LuScSi2O7 (space group C2, #5), uniaxially strained by -2.25% along [100]; HSE06; computed energy band gap 6.7 eV
Cs2N2O3S3 (space group Pm, #6); PBEsol; computed energy band gap 1.1 eV
In2AlGaP3As (space group Pmm2, #25), at 1 GPa; PBE; computed energy band gap 0.9 eV
NaLiTa2O6 (space group R3, #146); HSE06; computed energy band gap 6.1 eV